Calculated properties

PBE0-D3(BJ) on a saddle from the learned potential OrbMol-v2 gives the gas-phase conversion of RuH₂Cl₂ to RuH₃Cl via protonolysis by H₂ with release of HCl (remark: not checked against measurements; DFT didn't confirm this saddle) an electronic energy of the transition state with respect to the separated reactants, triplet pathway of 174.3 kJ mol⁻¹.
r²SCAN gives platinum dialuminide (#225) (CaF2 prototype, tensile axis ∥ [210], all other σij = 0) an E_strain at tensile strain ε = 1% of 0.6 meV atom⁻¹, an E_strain at tensile strain ε = 2.5% of 3.8 meV atom⁻¹, an E_strain at tensile strain ε = 5% of 15.2 meV atom⁻¹ and an E_strain at tensile strain ε = 7.5% of 33.8 meV atom⁻¹.
r²SCAN-D4/SMD//B3LYP-D4 gives the combined attack of HF and H₃O⁺ on a GeH(SiH₃)(OH)-SiH₃ cluster representing SiGe with Ge–Si bond rupture in aqueous medium (3 extra explicit H2O, [preassociated etchant] = 1 M, direct route, no adduct) (remark: this method missed its lab check) a ΔGRC relative to isolated reactants (T = 25 °C) of 12.3 kJ mol⁻¹, a free energy of activation for Ge–F bond formation with Ge–Si bond cleavage and 3 hydrogen transfers at 25 °C, measured from the isolated reactants of 152.3 kJ mol⁻¹ and a Gibbs free energy of the product complex relative to the separated reactants at 25 °C of -5.3 kJ mol⁻¹.
rev-vdW-DF2 gives the surface reaction CCHCHCHC(ads) → CHCHCHC(ads) + C(ads) on nitrogen-covered Ir(111) (3.9 N atoms/nm²) (surface cell area 1.03 nm²) (remark: this method missed its lab check on clean surfaces' barriers; the barrier may be too high, as the path starts above the reactants' lowest state; the saddle has no imaginary mode on a rigid slab; the layer rearranges into a higher form than its reference, and a lower one may exist) an activation energy from the adsorbed reactant of 1.88 eV, a reverse reaction barrier with respect to separately adsorbed products of 0.65 eV and a ΔEa,app (covered − clean), with gas-phase reference states of 1.07 eV.
RPBE at r²SCAN's lattice predicts that the lanthanum–carbon complex (La(Hf)–C(O)) in ordered Hf₀.₅Zr₀.₅O₂ (#7) (C1-symmetry defect of charge -1 at a 4-fold coordinated oxygen site, polar orthorhombic structure with alternating (001) layers of hafnium and zirconium) has a C-O bond distance at the defect site of 1.556 Å.
harmonic transition-state theory on rev-vdW-DF2 gives the reaction Ti(CH3)Cl3* → Ti(CH3)Cl2* + Cl* on Al-terminated γ-TiAl(110) precovered with 8.8 Cl per nm² (surface cell area 1.37 nm²) (remark: this method missed its lab check on clean surfaces' barriers; the surface itself rearranges; the layer rearranges into a lower form than its reference; an adsorbed state may be short-lived; counts from the reactant's rearranged layer; the top may be too high, as its layer is in a higher form than the reactant's; the search may have missed a lower arrangement of the layer; may include a further rebuilding of the surface; the layer is metastable; only an estimate, as no saddle converged; may be too fast, as any rise to the separated fragments isn't counted) a log10(k1/s⁻¹), forward step, T = 200 °C of -18.4, a log10(k1/s⁻¹), forward step, T = 300 °C of -13.5 and a log10(k1/s⁻¹), forward step, T = 400 °C of -10.0.
ωB97M-V/C-PCM//B3LYP-D4 predicts that the oxidation of the Si–Ge bond in SiH(GeH₃)₂-GeH₃ (a cluster model of SiGe) by aqueous H₂O₂ in the presence of F⁻ (3 more explicit waters, c(etchant) = 1 mol/L, etchant preassembled, oxidation in multiple steps) (remark: this method missed its lab check; ωB97M-V's barriers for Ge and SiGe are far above those from measured etch rates) has an activation free energy at 25 °C (largest rise from the reactants or any earlier minimum) of 97.0 kJ mol⁻¹ and a decadic logarithm of the Eyring–Polanyi rate per bond in s⁻¹ at 25 °C with the pre-formed etchant complex at 1 mol dm⁻³ of -4.2.
PBEsol on HSE06 geometries gives the hydrogen–fluorine complex (Hᵢ–F(O)) in polar orthorhombic hafnium dioxide (#29) (charge -1, spin 1/2, on the O site with 3 Hf at a mean 2.10 Å, about C1 symmetry, nucleus: Hf with 1 H at 1.98 Å, 6 O at 2.07 to 2.58 Å and 1 F at 2.54 Å, with the most spin) (remark: this charge is never the stable one; the electron may be partly the host's own) a Voronoi spin population of the atom of 0.233 electrons.
RPBE at r²SCAN's lattice predicts that the phosphorus–phosphorus complex (P(Te)–P(Te)) in zinc-blende cadmium telluride (#216) (+1 charge state, C_2v configuration) has a P-P bond distance at the defect in a 64-site cell with one k-point of 2.186 Å.
ωB97M-V//r²SCAN+rVV10 predicts that the reaction Zr(CF3COO)3* + F* → ZrF(CF3COO)3(g) at the added Zr atom (originally bonded to 6 F) on β-ZrF₄(100) with one additional formula unit of ZrF₄ (1.54 nm² surface cell) (remark: not checked against measurements) has an E_des of the etch product of 3.75 eV.
RPBE//rev-vdW-DF2 gives the reaction SiBrN(CH3)2* → N(CH3)2* + SiBr* on Mo/Si-terminated tetragonal MoSi2(110) an activation energy from the adsorbed reactant of 0.90 eV.
r²SCAN + T-matrix and Boltzmann transport predicts that P on N's site in β-Si3N4 (P63/m) (6h N site, charge -2, P relaxed off the site, no free-carrier scattering, 1e20 defects/cm³, averaged over directions) (remark: this method missed its lab check on dopants that give free carriers; the defect's scattering is probably a little low; this method makes the pure crystal's conductivity far too high) has a phonon thermal conductivity at 200 K of 120 W/m-K, a phonon thermal conductivity at 400 K of 63.5 W/m-K and a phonon thermal conductivity at 600 K of 45.9 W/m-K.
HSE06 on r²SCAN geometries gives an O atom (bonded to 1 In, 1 Ga and 1 Zn; 3.20 Å from the defect) at interstitial H (charge -1; as a hydroxyl; nearest metals Zn at 2.2 Å, Ga at 2.2 Å, In at 2.7 Å, Zn at 2.8 Å and Ga at 3.1 Å) in a-In–Ga–Zn–O with cation ratio In:Ga:Zn = 1:2:1 (remark: such values missed their lab check; a learned potential made the glass; metals trap two of the electrons, and in HSE06 such forms are almost never as stable as charge +1) a C_Q (e²qQ/h) of ¹⁷O of 5.01 MHz.
RPBE on rescaled rev-vdW-DF2 geometries gives outward diffusion of P at the Ru(10-11) surface (1.5 P atoms/nm², from its most stable site 2.15 to 4.3 Å deep to that on the surface) (remark: not checked against measurements; metastable, as a structure with a displaced host atom lies over 1 eV lower; the saddle leads to a state with a displaced host atom; not the effective barrier, as the route passes a lower minimum that would trap the atom) a transition-state energy relative to the initial state, excluding zero-point energy of 0.09 eV.
HISS predicts that an O vacancy near the interface of Al2SiO5 on GaN(0001) (0.8 Å into the amorphous Al2SiO5 from interface 1, the Ga face, (0001), of GaN against Al2SiO5, at a site bonded to 2 Al + 1 Ga, Fermi level at the VBM of GaN, against O2 molecules) (remark: one site in one model; not checked against measurements) has a formation energy, charge state +1 of 2.36 eV and a formation energy, charge state 0 of 5.64 eV.
HSE06 ΔSCF on r²SCAN geometries predicts that a Ga atom (neighbours O at 1.81, 1.83, 1.86 and 1.91 Å; nearest metal Zn at 2.88 Å) in a-In–Ga–Zn–O with cation ratio In:Ga:Zn = 1:3:6 (no defects, quench #5) (remark: not checked against measurements; a learned potential made the glass) has a gallium 2p core-level binding energy minus its mean value in the film without defects of 0.19 eV.